Computed values

Formula & Space group & Case & Theory & Remark & Result \\
\hline
orthorhombic Ga₂BP₃ & Imm2, #44 & - & HISS & - & theoretical smallest direct gap 2.277 eV; hole mass (harmonic mean over directions) 0.259 m_e \\
orthorhombic AlZn₃ & Imm2, #44 & - & r²SCAN & without LO-TO splitting & top optical phonon 303 cm-1 \\
tetragonal Mn₂CoFe₃ & P4/mmm, #123 & - & PBEsol & doubtful & volume 10.3 Å³/atom \\
trigonal VZrS₃Te & P3m1, #156 & - & r2SCAN+rVV10 & without LO-TO splitting & top optical phonon 351 cm-1 \\
monoclinic CdPb₃Se₄ & C2/m, #12 & - & HSE06 & - & theoretical band gap 1.21 eV \\
orthorhombic InSc₂N₃ & Immm, #71 & under an applied pressure of 5 GPa & PET-OMat-S (machine-learned potential) & without LO-TO splitting & top optical phonon 552 cm-1 \\
CsRbInGaO4 & I-4 & at 6 GPa & PBEsol & without LO-TO splitting & top optical phonon 737 cm-1 \\
Ba2SrSnO & P4/mmm & - & LAK & - & volume 32.2 Å³/atom \\